Calculated properties

formula	symmetry	case	method	remark	result
tungsten monocarbide (WC)	P-6m2	In substitutional on W, rich limits from the elemental reference phases or the onset of spontaneous vacancy formation, neglecting secondary compound phases	r2SCAN meta-GGA	not checked against measurements	solution energy (W-rich, In from bulk In) 5.90 eV; solution energy (C-rich, In from bulk In) 5.44 eV
4H-carborundum	-	complex of a B substitutional on C and a Sc substitutional on Si, minimum-energy configuration at every charge state	DD-r2SCAN	not checked against measurements	lowest principal value of the elastic dipole (positive if it expands the crystal) (charge -1, Fermi level at the valence band top) 14.3 eV; middle principal value of the elastic dipole (positive if it expands the crystal) (charge -1, Fermi level at the valence band top) 22.2 eV; highest principal value of the elastic dipole (positive if it expands the crystal) (charge -1, Fermi level at the valence band top) 23.4 eV
metallic silver (Ag)	Fm-3m	freestanding (111) thin film (t = 1.19 nm), slab of 5 atomic layers, ordered Cl adlayer (6.9 atoms/nm²) on the top surface	PBEsol on rescaled r2SCAN geometries	this method missed its lab check on elements' work functions	work function (mean of the top and bottom faces) 5.21 eV
amorphous ternary oxide containing gallium and zinc in a mole ratio of 5 to 1	-	Ga atom (bonded to 4 O; 3.55 Å from the defect) at an O vacancy holding two H (charge +2; as one H on metal and a hydroxyl; the missing O was bonded to 3 Ga; nearest metals Ga at 1.6 Å, Ga at 2.6 Å, Ga at 3.0 Å, Ga at 3.3 Å and Ga at 3.3 Å)	LAK on r2SCAN geometries	such values missed their lab check; a learned potential made the glass	quadrupole coupling C_Q of ⁷¹Ga 14.1 MHz
Sc single atom + 2 V_Se (adjacent, both top layer) in free-standing 1H-WSe$_{2}$ monolayer	-	landing site when arriving from above, periodic 79-atom sheet	HSE06+rVV10 on r2SCAN+rVV10 geometries	-	highest filled level relative to the vacuum (on the atom's side) -4.90 eV; lowest empty level relative to the vacuum (on the atom's side) -3.95 eV
clean (100) surface of Si$_{0.5}$Ge$_{0.5}$ with a p(2×2) arrangement of buckled dimers	-	one impact of a neutral 15 eV Ar atom, incident along the normal, aimed at a point 0.1 Å from the highest atom, which is Ge, on a line that passes 0.09 Å from Ge at the top and 1.84 Å from Ge 1.7 Å below the top, slab at 0 K, depths below the host's highest atom, negative above it	r2SCAN molecular dynamics	the slab is thin for this impact; one trajectory, not a mean	depth of the projectile (at 1.3 fs) -3.89 Å; depth of the projectile (at 8.9 fs) -3.24 Å; depth of the projectile (at 16.7 fs) -2.59 Å; depth of the projectile (at 24.8 fs) -1.95 Å; depth of the projectile (at 32.9 fs) -1.48 Å; depth of the projectile (at 46.9 fs) -1.47 Å
the reaction Si3H8* → SiH3SiHSiH3* + H* on Ni-terminated δ-Ni2Si(100) (axes b < a < c) precovered with 2.9 PF3 per nm²	-	1.05 nm² cell	r2SCAN+rVV10//rev-vdW-DF2	the same calculation in rev-vdW-DF2 missed its lab check on clean surfaces' barriers; the layer rearranges into a higher form than its reference, and a lower one may exist; an adsorbate has partly split; it may split as it lands	activation barrier from the adsorbed reactant 0.07 eV
the reaction SiH2Cl2* → SiHCl2* + H* on Si-terminated PtSi(011) (axes b < a < c) precovered with 15.8 Si per nm²	-	1.58 nm² cell	r2SCAN+rVV10//rev-vdW-DF2	the same calculation in rev-vdW-DF2 missed its lab check on clean surfaces' barriers; the surface itself rearranges; the layer rearranges into a higher form than its reference, and a lower one may exist; the layer rearranges into a lower form than its reference; an adsorbed state may be short-lived; the search may have missed a lower arrangement of the layer	reverse activation barrier from the separately adsorbed products 1.62 eV
amorphous In$_{2}$O$_{3}$	-	O atom (bonded to 3 In; 3.95 Å from the defect) at an O vacancy (charge +2; the missing O was bonded to 3 In; nearest metals In at 2.3 Å, In at 2.4 Å, In at 3.3 Å, In at 3.4 Å and In at 4.0 Å)	LAK on r2SCAN geometries	such values missed their lab check; a learned potential made the glass; includes a lasting rearrangement of the glass	quadrupole coupling C_Q of ¹⁷O 4.90 MHz
O vacancy in the vicinity of the a-SiO$_{2}$/a-Hf$_{0.5}$Zr$_{0.5}$O$_{2}$ interface	-	5.4 Å into the amorphous SiO2 from interface 1, total charge 0, reaction: Si-Si + H2 → Si-H + H-Si	r2SCAN + harmonic transition-state theory	one path at one site in one model; the products have a lower arrangement; only H's modes are counted; no tunnelling; not checked against measurements	kinetic isotope effect on the reverse rate, hydrogen over deuterium (at 125 °C) 2.8; kinetic isotope effect on the reverse rate, hydrogen over deuterium (at 400 °C) 2.0
reaction of HCl with Al(OH)$_{2}$(H$_{2}$O)–NHAl(OH)$_{2}$(H$_{2}$O) (model compound for AlN) that cleaves the Al–N linkage in aqueous solution	-	direct mechanism with no adduct intermediate, 3 additional explicit waters, preformed etchant complex at 1 mol/L	PBE0-D3(BJ)/SMD//B3LYP-D4	this method missed its lab check; the change with temperature is unreliable; the metal has fewer neighbors than in many solids, so may react far more easily than its film; the metal may hold too few waters; ωB97M-V's barriers on metals are below measured ones; forms with a further bridge, which can be much lower, were left out	log10 of the Eyring rate per bond in s⁻¹ (80 °C, 1 mol/L of preassociated etchant) 4.2
Si–O bond-breaking reaction of the OH⁻ anion with the gallium silicate cluster SiF$_{3}$-OGa(OH)$_{2}$(H$_{2}$O) in water	-	3 extra explicit H2O, [etchant] = 1 M, associative pathway	ωB97M-V/SMD//B3LYP-D4	this method missed its lab check; includes the metal's uptake of water; the metal may hold too few waters; forms with a further bridge, which can be much lower, were left out	electronic energy of the third intermediate relative to the separated reactants (adduct) -155.8 kJ/mol; electronic energy of the product complex relative to the separated reactants -161.1 kJ/mol
gaseous SeHMe	-	name: hydrido(methyl)selenium	binary-encounter-Bethe (BEB) theory on G0W0 levels//ωB97X-D3(BJ)	not checked against measurements	electron energy at the peak of the ionization cross section 62 eV
non-crystalline In–Ga–Zn oxide with [In]:[Ga]:[Zn] = 4:1:1	-	In atom (with a share of the trapped electrons; neighbours O at 2.06, 2.21, 2.25 and 2.29 Å; nearest metal In at 2.87 Å; 1.88 Å from the defect) at an O vacancy (charge 0; the missing O was bonded to 3 In and 1 Zn; nearest metals In at 1.9 Å, In at 2.2 Å, Zn at 2.5 Å, In at 2.6 Å and Ga at 3.2 Å)	HSE06 ΔSCF on r2SCAN geometries	not checked against measurements; a learned potential made the glass	core-level In 3d binding-energy shift (relative to its element's mean in the defect-free film) -0.67 eV
non-crystalline In–Ga–Zn oxide with [In]:[Ga]:[Zn] = 1:2:1	-	In atom (bonded to 6 O at 2.08 to 2.37 Å), quenched, defect-free, sample ID 8	LAK on r2SCAN geometries	such values missed their lab check, which had only other elements; a learned potential made the glass	quadrupole coupling C_Q of ¹¹⁵In 200 MHz
oxygen vacancy with incorporated fluorine near the interface between amorphous La$_{2}$O$_{3}$ and the amorphous SiO$_{2}$ beneath it	-	d$_{int}$ = 6.1 Å (in a-La$_{2}$O$_{3}$, from interface #1)	HSE06 hybrid DFT	one site in one model	net spin moment (charge state +3) 0.00 μB; length of the F atom's shortest bond, to La (charge state +3) 2.514 Å; intrinsic atomic orbital (IAO) charge of the F atom (charge state +3) -0.55 e
reaction Ni(tmeda)Cl* + Al(C2H5)3Cl* → Ni(tmeda)(C2H5)Cl* + Al(C2H5)2Cl* on Al-terminated Ni2Al3(10-11)	-	tmeda: tetramethylethylenediamine	harmonic transition-state theory on rev-vdW-DF2	this method missed its lab check on barriers; a bond is so stretched that an adsorbate may be little more than its pieces; a pose with a barely broken bond is lower; the path may rise further; only an estimate, as no saddle converged	log10 of the backward rate constant in s⁻¹ (300 °C, per site at unit coverages) 8.8
gaseous PdCl2	-	name: palladium dichloride	G0W0@ωB97X-D3(BJ)//ωB97X-D3(BJ)	not checked against measurements	binding energy of occupied level 1 (counted from the highest, with levels of like energy grouped) 10.5 eV; binding energy of occupied level 2 (counted from the highest, with levels of like energy grouped) 10.9 eV; binding energy of occupied level 3 (counted from the highest, with levels of like energy grouped) 11.1 eV; binding energy of occupied level 4 (counted from the highest, with levels of like energy grouped) 11.2 eV; binding energy of occupied level 5 (counted from the highest, with levels of like energy grouped) 11.3 eV; binding energy of occupied level 6 (counted from the highest, with levels of like energy grouped) 12.0 eV
amorphous ternary oxide containing indium and zinc in a mole ratio of 5 to 1	-	O atom (neighbours In at 2.11 Å (which has 5 O), In at 2.16 Å (6 O), In at 2.31 Å (6 O), In at 2.36 Å (6 O)), defect-free, melt-quenched sample 3, broadened by 1 eV, energy scale aligned to the experimental peak of ZnO	LAK with a full core hole on r2SCAN geometries	such values missed their lab check; a learned potential made the glass	onset of the O K-edge absorption (where the cross-section reaches 0.25 Mb) 531.36 eV; centroid of the O K-edge absorption (over 528 to 548 eV) 538.04 eV; peak energy of the O K-edge absorption (1st of 3 peaks) 533.8 eV; peak energy of the O K-edge absorption (2nd of 3 peaks) 538.2 eV; peak energy of the O K-edge absorption (3rd of 3 peaks) 543.9 eV
Ti impurity at the coincidence-matched Ru(0001)/bilayer-graphene heterointerface	-	most compressed Ru site substituted, 1 solute/0.82 nm², supercell of 13:16 surface cells, relative rotation 13.9°, strain in graphene -1% and -1%	r2SCAN+rVV10	not checked against measurements; an idealized interface, with no sites tried inside the graphene	segregation energy from a substitutional site in bulk Ru (negative if bound) -0.75 eV
reaction MoO2(acac)2* + O* → MoO2(acac)* + CH3C(O)2CHC(CH3)O* on Mo(110) precovered with 4.6 O per nm²	-	1.75 nm² cell, acac: acetylacetonate	rev-vdW-DF2	this method missed its lab check on clean surfaces' barriers; the barrier may be too high, as the path starts above the reactants' lowest state; the path may rise further; only an estimate, as no saddle converged	activation barrier from the separately adsorbed reactants 2.93 eV
clean C54-TiSi$_{2}$(001)	-	surface Ti atom (bonded to 8 Si, and to Br of the adsorbate; 0.1 Å above the adsorbate-free surface's top heavy atom; one of 2 alike) beside intact adsorbed TiBr4, surface coverage 0.64 nm⁻²	RPBE ΔSCF on r2SCAN+rVV10 geometries	its lab check passed, but had no case like this; the thin slab distorts; the surface is metastable, as it has a lower form; partly dissociated, with a bond stretched by over 18%	core-level Ti 2p3/2 binding-energy shift (relative to the substrate's own line) 0.65 eV
reaction Ru(C2H5)Cp(CO)2* → Ru(cyclo[CCHCHCHCH])(C2H5)(CO)2* + H* on Ru(0001) precovered with 5.0 C2H5 per nm²	-	surface cell area 1.59 nm²	rev-vdW-DF2	this method missed its lab check on clean surfaces' barriers; the layer rearranges into a higher form than its reference, and a lower one may exist; the search may have missed a lower arrangement of the layer; any barrier to entering the layer is left out	energy of the transition state relative to the gas-phase reactant -0.67 eV
H at an interstitial site in amorphous In-W oxide (In:W = 5:1 at. ratio)	-	total charge -1, r(H–In)₁ = 1.84 Å, r(H–In)₂ = 1.98 Å, r(H···O) = 2.61 Å to the nearest O	r2SCAN meta-GGA	a learned potential made the glass; this method's wavenumbers just missed their lab check	highest harmonic wavenumber of H 1600 cm-1; Bader charge of H -0.45 e
an O vacancy near the interface of SiO2 on Si(001)	-	0.1 Å into the Si from interface 1, total charge +1, reaction: Si-H-Si → Si-Si + H on a nearby anion	HISS	one path at one site in one model; the products have a lower arrangement; not checked against measurements	reaction energy (final less initial state) 0.73 eV
alpha-aluminum(III) oxide	R-3c	Pt substitutional on Al, net spin moment: 1 μB for charge +2, 0 μB for charge +1	HISS	such values missed their lab check	vertical emission energy if radiative (electron capture at charge +2) 7.86 eV; vertical photoionization energy (hole release from charge +2) 1.59 eV
Ge(110):Cl	-	neutral Te atom on Ge's site, 1.36 nm² surface cell	RPBE//r2SCAN+rVV10	r2SCAN+rVV10 missed its lab check; includes the strain of a crowded layer	segregation energy from the sixth atomic layer to the top atomic layer (negative if favourable) -1.67 eV; segregation energy from the sixth atomic layer to the third atomic layer (negative if favourable) -0.86 eV; segregation energy from the sixth atomic layer to the fourth atomic layer (negative if favourable) -0.31 eV; segregation energy from the sixth atomic layer to the top atomic layer, with that site's Cl gone to the gas as ½ Cl2 (negative if favourable) -1.12 eV
zinc telluride (ZnTe)	F-43m	Gd substitutional on Zn	HSE06 hybrid DFT	-	distance from the Gd atom to its nearest neighbour, Te (charge +1) 2.92 Å; displacement of the Gd atom from the lattice site (charge +1) 1.99 Å; distance from the Gd atom to its nearest neighbour, Zn (charge 0) 2.87 Å; displacement of the Gd atom from the lattice site (charge 0) 2.31 Å; distance from the Gd atom to its nearest neighbour, Zn (charge -1) 2.83 Å; displacement of the Gd atom from the lattice site (charge -1) 0.29 Å
ZB indium monophosphide	-	complex of a Cd substitutional on In and a Se substitutional on P, minimum-energy configuration at every charge state	HSE06 hybrid DFT	-	relaxation volume (charge 0) 6.8 Å³; slope of the formation energy with tensile biaxial strain in the (001) plane (charge 0) -27 meV/%; slope of the formation energy with tensile strain under uniaxial stress along [110] (charge 0, minimum over orientations) -15 meV/%; slope of the formation energy with tensile strain under uniaxial stress along [110] (charge 0, maximum over orientations) -12 meV/%
O_i near the a-HfO$_{2}$/1L-MoS$_{2}$ interface	-	at a depth of 3.7 Å in amorphous HfO$_{2}$ from interface 2, bonded to 1 Hf + 1 O for q = +1 and to 3 Hf for q = -2	TASK	one site in one model; the defect moves or rebonds away from this site; not converged with the cell's size; its depth differs with its charge; the same calculation in HSE06 missed its lab check	effective correlation energy U (charge 0) 2.21 eV; effective correlation energy U (charge -1) -1.05 eV
zero-bias junction of FE HfO$_{2}$(001) (Pca2_1) with Ti-terminated TiB$_{2}$(0001) on both sides	-	8 cation planes thick, AlB2-type TiB2 strained to fit the film, abrupt single-domain model, polarization counted from cubic fluorite, at the interface that the polarization points away from	r2SCAN+rVV10	not checked against measurements	distance from the film's outermost cations to the electrode's first plane 2.80 Å; buckling of the electrode's first plane 0.11 Å; Bader charge of the nearer half of the electrode 6.04 e/nm²; mean Bader charge of the film's outermost O -1.40 e; greatest height of the film's O beyond its outermost cations 1.59 Å
the gas-phase oxidative addition Pt(CH3)2(CO) + SiH2Cl2 → Pt(SiH2Cl)(CH3)2Cl(CO)	-	-	ωB97M-V//ωB97X-D3(BJ)	this method missed its lab check on transition metals' reaction enthalpies	reaction enthalpy at 298 K -43.3 kJ/mol; Gibbs energy of reaction at 100 °C and 1 bar 23.1 kJ/mol; Gibbs energy of reaction at 200 °C and 1 bar 41.1 kJ/mol; Gibbs energy of reaction at 300 °C and 1 bar 59.0 kJ/mol; Gibbs energy of reaction at 400 °C and 1 bar 76.8 kJ/mol